a shorted capacitor of polar (Pca21) Hf0.5Zr0.5O2 (001) between Si-ended CoSi2(001) electrodes (8 cation planes thick, ordered alloy, fluorite-type CoSi2 strained to fit the film, abrupt single-domain model, polarization counted from cubic fluorite, with 1 O removed for each outermost cation at its top interface, polarized toward the top interface) was studied in PBEsol with a finer k-mesh on r²SCAN+rVV10 geometries (remark: not checked against measurements; the electrode is strained by up to 5.1%; includes any change in the interface's reconstruction), where its energy change from the stoichiometric interface (relative to O2 at 0 K, uncorrected) equals 4.42 eV per O removed.
Within harmonic transition-state theory on optB88-vdW//rev-vdW-DF2, CH3NC(CH3)NC* + O* -> CH2NC(CH3)NC* + OH* on Ru (0001) (remark: the same calculation in rev-vdW-DF2 missed its lab check on barriers) is found to have a log10 of the forward rate constant in s⁻¹ (200 °C, per site at unit coverages) of -1.2, a log10 of the forward rate constant in s⁻¹ (300 °C, per site at unit coverages) of 1.2, a log10 of the forward rate constant in s⁻¹ (400 °C, per site at unit coverages) of 2.9 and a log10 of the backward rate constant in s⁻¹ (300 °C, per site at unit coverages) of 4.4.
Within HSE, substitutional Al on the Zr site (Al(Zr)) in monoclinic zirconium oxide (charge 0, spin 1/2, about C1 symmetry, nucleus: O with 3 Zr at 2.05 to 2.20 Å, 2.77 Å from the atom with the most spin) (remark: a lower, rearranged state exists) is found to have an isotropic ¹⁷O hyperfine coupling a of -8.26 MHz, an axial ¹⁷O hyperfine coupling b (A∥ = a + 2b) of -6.63 MHz, a net spin on the atom (in its Voronoi cell) of 0.036 electrons, a net s spin on the atom (in its PAW sphere) of 0.001 electrons and a net p spin on the atom (in its PAW sphere) of 0.034 electrons.
Within rev-vdW-DF2, one W dopant at a first-layer Ir lattice site of the Ir(111) slab (remark: this method missed its lab check on pure metals) is found to have a substitution energy (W taken from solid W, Ir returned to solid Ir) of -0.79 eV and a segregation energy (from the like site 4.4 Å deep, negative if this site is favored) of 0.48 eV.
Within r²SCAN+rVV10, trimethoxy(propyl)silane adsorbed on methyl-functionalized amorphous SiO2 (model of SiOCH) with 2.8 Si-CH3/nm² and 1.4 OH/nm² (lateral cell area: 1.45 nm²) (remark: one patch of a glass that a learned potential made; the slab may have a lower form) is found to have a shortest distance from the molecule's O to the surface's H of 1.65 Å and a net Bader charge of the adsorbed molecule of 0.04 e.
AlH2(N(CH3)2) adsorbed on W(110) was studied in rev-vdW-DF2, where its shortest bond from adsorbate Al to surface W equals 2.58 Å, its shortest bond from adsorbate N to surface W equals 2.37 Å, its shortest bond from adsorbate H to surface W equals 1.86 Å, its Al-N bond length within the adsorbate equals 1.91 Å, its C-N bond length within the adsorbate equals 1.48 Å and its Al-H bond length within the adsorbate equals 1.78 Å.
Within rev-vdW-DF2//r²SCAN+rVV10, the ligand transfer F* + SiCl4 → Cl* + SiFCl3, which hands Cl to a top Si atom (originally bonded to 3 N and 1 F) on β-Si3N4(0001) at a coverage of 6.0 F nm⁻² plus 6.0 NH nm⁻² (lateral cell area of 1.50 nm²) (remark: r2SCAN+rVV10 missed its lab check on barriers) is found to have an activation barrier (from the adsorbed state) of 2.30 eV, a transition-state energy (relative to the separated reactants) of 1.98 eV, a reverse barrier (from the adsorbed products) of 2.20 eV and an overall barrier (largest rise from any state to a later one, desorption included) of 2.30 eV.
The band of the bend of CH bonded to two C and Hf (the 8th highest in wavenumber of 8 such; one mode per cell) at the reacting site after the step O-H* + Hf(MeCp)2Me(OMe) → O-Hf(MeCp)2(OMe)* + CH4 on hydroxylated α-Al2O3(0001) (15.3 bridging OH/nm²) (lateral cell size 1.4 nm²) was studied in r²SCAN+rVV10 (remark: not checked against measurements; the product may have lower forms), where its infrared intensity (per cell, field normal to the surface) equals 9.7 km/mol.
Within r²SCAN+rVV10, the band of the bend of SiH bonded to two Ge and Si (2 modes per cell) at the reacting site after the step SiH4(g) → SiH3* + H* (at the two atoms of one dimer (bare Si and bare Si)) on clean Si0.25Ge0.75(001)-2×1 (2.5 nm² cell) (remark: the product may have lower forms) is found to have a harmonic wavenumber (intensity-weighted mean) of 611 cm-1 and a harmonic wavenumber with D in place of H of 462 cm-1.
a supported Rh_6 cluster on bare ZrN(100) (energetically best arrangement flat on the substrate) was studied in r²SCAN+rVV10, where its shortest Rh-Rh distance within the cluster equals 2.96 Å, its shortest distance to a surface N atom equals 1.98 Å, its net Bader charge on the cluster equals -3.17 e, its net Hirshfeld spin moment on the cluster equals 0.8 μB and its adhesion energy against the free cluster frozen in this shape (positive if bound) equals 21.14 eV.
the gas-phase dissociative ionization e⁻ + NEt3 → CH3CH2N(CH2)CH2CH3⁺ + CH3 + 2 e⁻ (parent molecule: triethylamine) was studied in r²SCAN-D4//ωB97X-D3(BJ), where its thermochemical threshold energy at 0 K equals 8.39 eV.
Tetrakis(ethylmethylamido)hafnium adsorbed on a full inhibitor layer of ethanol (bound by EtOH → C2H5O* + ½ H2; 4.7 per nm²) on bare Cu(111) (1.48 nm² cell) was studied in transition-state theory on optB88-vdW//r²SCAN+rVV10 (remark: not checked against measurements; with estimated vibrations), where its log10 of the rate constant of molecular desorption in s⁻¹ (150 °C) equals 10.3 and its log10 of the rate constant of molecular desorption in s⁻¹ (250 °C) equals 12.2.